Simulation summary

formula & space group & functional & result \\
\hline
Zn7S6Te & R3m & HSE06 & calculated widest gap near the Fermi level 1.053 eV; calculated gap between filled and empty levels 1.053 eV \\
Cd$_2$Si$_2$P$_3$As & C2, No. 5 & WC & hole mass (harmonic mean over directions) 0.221 m_e \\